Computed values

electron-impact fragmentation of BClBr gas into the cation BCl⁺ and the atomic anion Br⁻; B2GP-PLYP-D3(BJ)//ωB97X-D3(BJ) (remark: not checked against measurements); reaction threshold energy from thermochemistry at 0 K: 9.26 eV
an isolated pair of neutral Mo and Tl atoms, lowest electronic state found, relative to the separate atoms; scalar-relativistic PBE0 (remark: not checked against measurements; lacks spin-orbit coupling, which matters here); pair interaction energy at an interatomic distance of 1.8 Å: 11.15 eV; pair interaction energy at an interatomic distance of 2 Å: 4.606 eV; pair interaction energy at an interatomic distance of 2.2 Å: 1.432 eV; pair interaction energy at an interatomic distance of 2.4 Å: 0.081 eV; pair interaction energy at an interatomic distance of 2.6 Å: -0.628 eV
Hf(NMe2)4 adsorbed on amorphous InGaZnO4 with 6.9 OH per nm², intact molecule, surface coverage 0.86 nm^-2; ωB97M-V//r2SCAN+rVV10 (remark: not checked against measurements; one small patch, and a learned potential made the glass; the surface is metastable, as it has a lower form); Ead (negative values indicate attraction to the surface): -2.75 eV
gaseous SiCl2(OSiH3)⁺, singlet, cation of: dichloro(siloxo)silicon; ωB97X-D3(BJ); E_ZPE: 0.946 eV; highest vibrational frequency in the harmonic approximation: 2341 cm^-1
α-NbO2 (I41/a), interstitial Au; hybrid DFT (HSE06) (remark: this charge state isn't settled); r_min(Au–O), charge state q = +3: 2.01 Å; r_min(Au–O), charge state q = +2: 1.99 Å; r_min(Au–O), charge state q = +1: 2.00 Å
cobalt metal (Fm-3m, no. 225), pair of oxygen interstitials, supercell with 108 lattice sites; DFT (r2SCAN); O–O distance in the lowest-energy configuration found: 2.46 Å
initially bare MgO(100), after adsorbing 0.7 HF per nm², 1.41 nm² cell; r2SCAN+rVV10 (remark: from a provisional projection); mean ICOHP of the intact Mg–O back bonds before modification, for surface Mg bonded to 1 F of the added atoms: -1.37 eV; mean ICOHP of the intact Mg–O back bonds after modification, for surface Mg bonded to 1 added F: -1.16 eV
gaseous [BaMe2]2; PBE0-D3(BJ); shortest Ba–C bond distance between the central atom and a ligand: 2.756 Å; maximum centre–ligand Ba–C bond distance: 2.851 Å; IAO partial charge of the central Ba atom: 1.84 e; net atomic charge of the central barium atom by Bader partitioning: 1.39 e; distance between the two central atoms: 3.087 Å
isolated Ar⁰–Ru⁰ atom pair, lowest electronic state found, unrestricted calculation; scalar-relativistic CCSD(T) (remark: unlike r2SCAN's); Nα − Nβ at R = 0.4 Å: 0.00; Nα − Nβ at R = 1 Å: 0.00
gallium monoarsenide, C_Ga, charge state -1, free-carrier scattering neglected; PBEsol (partly with r2SCAN force constants) + T-matrix and Boltzmann transport (remark: the same calculation in r2SCAN missed its lab check on dopants that give free carriers; the defect's scattering is probably a little low; from a small supercell, whose images affect the defect strongly; the force constants are rough); lattice thermal conductivity κL (300 K, 1e17 defects/cm³): 35.9 W/mK; lattice thermal conductivity at 300 K for a defect concentration of 1 × 10¹⁸ cm⁻³: 35.7 W/mK; phonon contribution to the thermal conductivity at 300 K with 1 × 10¹⁹ defects per cm³: 33.5 W/mK; κph (T = 300 K, N_def = 1 × 10²⁰ cm⁻³): 23.0 W/mK; 300 K lattice thermal conductivity at a defect density of 1E21 cm-3: 9.39 W/mK
reaction of Si(SiH3)2(OH)-SiH3 with H2O2/HCl in water (Si-Si bond oxidation, silicon cluster model), 3 additional explicit water molecules, 1 M preassociated etchant, stepwise oxidation; ωB97M-V/SMD//B3LYP-D4 (remark: this method missed its lab check); overall free-energy barrier ΔG‡ (25 °C, largest climb from the reactants or any earlier minimum): 115.7 kJ/mol; log10 of the pseudo-first-order Eyring rate constant per bond in s⁻¹ at 25 °C and 1 mol/L preassociated etchant: -7.5
Zr(NEtMe)4 adsorbed on bare α-Al2O3(0001), intact molecule, surface coverage 0.73 nm^-2; RPBE-D3//r2SCAN+rVV10 (remark: not checked against measurements); Ead (negative values indicate attraction to the surface): -5.71 eV
aqueous half-reaction [CrO2Cl2(H2O)2] + 3 H⁺ + 3 e⁻ ⇌ [CrCl2(OH)(H2O)3]; ωB97M-V/SMD//B3LYP-D4 with 12 explicit outer waters (remark: the method's mean absolute error on like measurements is 0.19 V); E°_red (vs. SHE): 1.90 V
α-quartz silicon(IV) oxide (P3_221, no. 154), H_i–Hf_Si pair, total magnetic moment 1 μB for q = 0 and 0 μB for q = -1, metastable configuration at q = -1; HISS (remark: one charge is never the lowest (negative U)); ΔQ (0/-1): 6.40 amu^½ Å; largest atomic displacement between the 0 and -1 charge states: 0.67 Å
nickel monoaluminide (Pm-3m, no. 221), Ti–C complex, with Ti substituting for Al and C sitting off-center in the Ni vacancy,, CsCl-type structure, 108-site supercell, pair separation 4.54 Å, lattice-site separation 4.75 Å, no shared host neighbors, C coordinated by 1 Ni and 4 Al; RPBE on rescaled r2SCAN geometries (remark: not checked against measurements; the lone C has another site of nearly the same energy; may include binding to the vacancy beside C); binding energy Eb (positive values indicate an attractive interaction): 0.031 eV
interstitial hydrogen in amorphous gallium zinc oxide (Ga:Zn = 5:1), q = -1, H–Ga = 1.63 and 1.65 Å, nearest O at 2.38 Å from H; DFT (r2SCAN) (remark: a learned potential made the glass; this method's wavenumbers just missed their lab check); ω_max of H (harmonic): 2082 cm^-1; Bader charge of the hydrogen atom: -0.46 e